formula  symmetry  theory  volume [Å³ per atom]
Ga4PAs3  Amm2  PET-OMAD-S (machine-learned potential)  22.0